DFT results

Q: What does ωB97X-D3(BJ) give for gaseous ZrF3Cl⁻ (doublet, anion of: chlorotrifluorozirconium)?
A: The net Hirshfeld charge on the Zr atom is 0.46 e, the Hirshfeld charge on each F atom is -0.36 e, the net Hirshfeld charge on the Cl atom is -0.39 e, the Zr Hirshfeld spin population is 0.89, the integrated spin density on each F atom (Hirshfeld partitioning) is 0.02 and the Cl Hirshfeld spin population is 0.04.